First-principles data

| Compound | Symmetry | Method | Interband ε2 (3 eV) | Interband ε2 (5 eV) |
|---|---|---|---|---|
| tetragonal Bi$_{2}$CaZn | P4/nmm, tetragonal | r²SCAN+rVV10 | 22 | 7.5 |